Calculated properties

amorphous Al$_{2}$O$_{3}$ with 7.2 OH per 100 Å² of surface, reaction CHO2* + H* → H2 + CO2* at a full inhibitor layer of HCOOH (bound by HCOOH + OH* → CHO2* + H2O; 4.5 per nm²), supercell area of 1.11 nm²
functional: ωB97M-V//r2SCAN+rVV10
remark: r2SCAN+rVV10 missed its lab check on layers' densities and losses; one patch of a glass that a learned potential made; the slab has a lower form
largest barrier from a minimum on the path itself: 2.39 eV

pristine Ru(0001), reaction C3H8ClSi* + H2O → SiMe3Cl + OH* at a full inhibitor layer of chlorotrimethylsilane (bound by SiMe3Cl → SiC3H8Cl* + ½ H2; 1.9 per nm²), supercell area of 1.57 nm²
functional: rev-vdW-DF2//r2SCAN+rVV10
remark: r2SCAN+rVV10 missed its lab check on layers' densities and losses; a barrierless path may exist; other bonds change too; some of the layer's molecules broke further as it was packed; the reference surface relaxed to a lower form; the surface rearranged as it relaxed
largest barrier from a minimum on the path itself: 0.60 eV